According to PBEsol, Y<sub>3</sub>Ag<sub>2</sub>AuMg<sub>3</sub> (space group Amm2) has a density of states within about 0.2 eV of the Fermi level of 0.963 states/eV per atom.